Hf₃Pt₃Ge₂C (I-4m2, #119) by hybrid DFT (HSE06) → calculated band gap Eg 0.26 eV